DFT results

| Formula | Space group | Functional | Density ρ [g cm⁻³] | Energy relative to competing phases [meV per atom] | Cohesive energy [eV atom⁻¹] |
|---|---|---|---|---|---|
| GaZn2CuTe4 | I-42m, no. 121 | r2SCAN | 5.76 | 5 | 2.80 |